Q: What does PBEsol ΔSCF on r²SCAN geometries give for a complex of fluorine on the oxygen site and hydrogen at an interstitial site in cubic scandium(III) oxide (charge 0, atom: Sc with 1 H at 1.97 Å, 5 O at 2.05 to 2.20 Å and 1 F at 2.47 Å, 2.0 Å from the defect) (remark: such values missed their lab check, which had only other elements)?
A: The ΔEB(Sc 2p) relative to the same site in the perfect lattice is -0.28 eV and the Sc 2p core-level shift with respect to the site-averaged pristine bulk value is -0.30 eV.